Computed values

r2SCAN+rVV10 run on rutile cell of 16 TiO2 formula units in which 2 In and 1 W occupy Ti sites, energetically preferred among sampled configurations, mechanically free, P1 structure (remark: not checked against measurements; the rutile cell can't hold a distortion that may lower it) finished: average bond length dav of Ti = 1.949 angstrom, shortest Ti–X bond (X = any bonded atom) = 1.840 angstrom, Ti-site ECoN = 5.7, max. Ti displacement from ideal site = 0.17 angstrom, average bond length dav of In = 2.125 angstrom, shortest In–X bond (X = any bonded atom) = 2.107 angstrom
r2SCAN+rVV10 run on anatase-phase TiO2 in which 1 Lu and 1 Ta replace Ti atoms in a cell of 16 formula units, lowest-energy ordering sampled, stress-free Pm structure (remark: not checked against measurements) finished: average bond length dav of Ti = 1.949 angstrom, shortest Ti–X bond (X = any bonded atom) = 1.856 angstrom, Ti-site ECoN = 5.9, max. Ti displacement from ideal site = 0.14 angstrom, average bond length dav of Lu = 2.107 angstrom, shortest Lu–X bond (X = any bonded atom) = 2.065 angstrom